Computed values

| crystal | system | method | remark | result |
|---|---|---|---|---|
| a free-standing (211) film of 5 cation layers cut from antipolar orthorhombic (Pbca) HfO2 | indexed on a 10.0 × 5.2 × 5.0 Å cell, with 8 H2O taken up on each face per 89 Å² cell | r²SCAN+rVV10 | not checked against measurements; some molecules are loosely bound and turn easily; sensitive to the arrangement of H | abs(E_vac(top face) − E_vac(bottom face)) 0.01 eV |
| free-standing Hf0.5Zr0.5O2 slab (parent phase: monoclinic P21/c, orientation: (-111), cation layers: 5) | Hf and Zr on alternating planes, each surface covered with 3 H2O per 44 Å² cell | PBEsol on r²SCAN+rVV10 geometries | not checked against measurements; sensitive to the arrangement of H | abs(E_vac(top face) − E_vac(bottom face)) 0.01 eV |
| a free-standing (110) film of 6 cation layers cut from tetragonal (P42/nmc) ZrO2 | indexed on a 3.6 × 3.6 × 5.2 Å cell, with 2 HCl taken up on each face per 26 Å² cell | HSE06 on r²SCAN+rVV10 geometries | not checked against measurements; it may have no barrier to the lower form; sensitive to the arrangement of H; only metastable | abs(E_vac(top face) − E_vac(bottom face)) 0.01 eV; ΔIP vs. bare film (bulk VBM reference, mean of both surfaces) 0.90 eV |